DFT results

r2SCAN+D4 run on Zr3Te2 [I4/mmm], (001) facet finished: surface energy = 0.16 J/m2
HSE06 run on CoZr15O32 [P1] finished: theoretical band gap = 1.39 eV
r2SCAN run on Mg2PdGa3 [Cm] finished: energy of formation = -0.37 eV/atom
r2SCAN+rVV10 run on LiSnSbSe3 [P21/c], (110) surface finished: surface energy = 0.30 J/m2
r2SCAN run on Cu4CdSi2S7 [Cc] finished: volume = 18.4 Å³/atom
HSE06 run on LiNiNbO4 [P4_322] finished: theoretical least direct gap = 5.20 eV, density = 4.88 g/cm³, energy above competing phases = 39 meV/atom
HSE06 run on AgZnGaS3 [Cm] finished: theoretical band gap = 1.88 eV
r2SCAN+rVV10 run on RhCd2 [P4/mmm] finished: density = 8.90 g/cm³, energy above competing phases = 22 meV/atom, cohesive energy = 2.99 eV/atom, states at Fermi level = 0.30 per eV per atom
HSE06 with spin-orbit coupling where it matters, at 300 K run on Cu2MgSiSe4 [Pmn21] finished: density-of-states mass of the holes in HSE06 = 0.81 mₑ
PBEsol run on eta2-CuAl finished: bulk modulus = 126 GPa
r2SCAN run on LiNi3Ga4 [Im-3m], (211) facet, non-spin-polarized finished: surface energy = 1.00 J/m2
r2SCAN run on CaTiAsTe [R3m] finished: energy of formation = -1.21 eV/atom
r2SCAN run on Hf2NbC2 [C2/m] finished: bulk modulus = 198 GPa
r2SCAN run on Y24Al7RhO48 [P1] finished: energy of formation = -3.64 eV/atom
r2SCAN run on YHf3N4 [P6_3/mmc], species: N2 finished: energy to give off N2 = 6.93 eV per molecule, mass that the first step gives off as N2 = 1.4 %
r2SCAN run on eta-carbide Nb3Cr3C, (111) facet, non-spin-polarized finished: surface energy = 2.80 J/m2